CsCu2PdCl8 (C2/m) by r2SCAN+rVV10 -> mean atomic volume 25.6 Å³/atom
tetragonal TaWRh6 (P4/mmm) by r2SCAN -> mean atomic volume 14.2 Å³/atom
orthorhombic EuGa2O4 (Ama2) by r2SCAN -> mean atomic volume 14.5 Å³/atom
rhombohedral CuPd4Se8 (R-3m) by r2SCAN -> mean atomic volume 21.5 Å³/atom
orthorhombic Sr2Bi2O5 (Ima2) by r2SCAN -> mean atomic volume 17.9 Å³/atom
orthorhombic Sr2Ca6Mn7FeO24 (Amm2) by r2SCAN+U -> mean atomic volume 10.6 Å³/atom
triclinic Ca3GeSi2O9 (P-1) by r2SCAN -> mean atomic volume 13.6 Å³/atom
orthorhombic RbPo (Pbam) by r2SCAN+rVV10 -> mean atomic volume 40.8 Å³/atom
cubic V6IrSb (Pm-3) by r2SCAN -> mean atomic volume 14.2 Å³/atom
trigonal Ce2NpO6 (P-3m1) by r2SCAN+U -> mean atomic volume 13.4 Å³/atom
Ba2Rh2In (Immm) by r2SCAN -> mean atomic volume 26.8 Å³/atom
monoclinic potassium phthalimide (P21/c) by r2SCAN+rVV10 -> mean atomic volume 11.2 Å³/atom
monoclinic Na2CuF6 (P21/c) by r2SCAN -> mean atomic volume 12.7 Å³/atom
monoclinic Sr3Zn4In2 (C2/m) by r2SCAN -> mean atomic volume 26.3 Å³/atom
monoclinic Cu2NiGeS4 (C2) by r2SCAN -> mean atomic volume 17.9 Å³/atom
monoclinic Ac2ZnFeO6 (C2/m) by r2SCAN+U -> mean atomic volume 12.5 Å³/atom
orthorhombic Na2PO2N (Cmc21) by r2SCAN -> mean atomic volume 12.5 Å³/atom
C12H16F6O6 (P21212) by r2SCAN+rVV10 -> mean atomic volume 9.3 Å³/atom
rhombohedral SrAgSBr (R-3m) by r2SCAN+rVV10 -> mean atomic volume 26.9 Å³/atom
monoclinic Sr3Pd3Si (C2/m) by r2SCAN -> mean atomic volume 25.8 Å³/atom
SrIn2TiF8 (P2/m) by r2SCAN+U+rVV10 -> mean atomic volume 16.8 Å³/atom
monoclinic FeCrO4F (C2/c) by r2SCAN+U -> mean atomic volume 13.2 Å³/atom
C20H30N4O10 (P-1) by r2SCAN+rVV10 -> mean atomic volume 8.4 Å³/atom
tetragonal VW4Ir5 (P4/mmm) by r2SCAN -> mean atomic volume 14.7 Å³/atom
tetragonal Ac3Pa2N5S2 (I4/mmm) by r2SCAN -> mean atomic volume 20.1 Å³/atom
orthorhombic Ca3ScSe4 (Cmmm) by r2SCAN -> mean atomic volume 24.3 Å³/atom
tetragonal NiRh3Pt12 (P4/mmm) by r2SCAN -> mean atomic volume 14.8 Å³/atom
Ga2TiF6 (C2/m) by r2SCAN+U+rVV10 -> mean atomic volume 15.1 Å³/atom
rhombohedral Ba3Pt8Cu (R3m) by r2SCAN -> mean atomic volume 20.3 Å³/atom
FeSi-type PtGa by r2SCAN -> mean atomic volume 14.9 Å³/atom
monoclinic Pd3Bi2Se2 (C2/m) by r2SCAN -> mean atomic volume 22.3 Å³/atom
monoclinic Mg3Pt7 (C2/m) by r2SCAN -> mean atomic volume 15.3 Å³/atom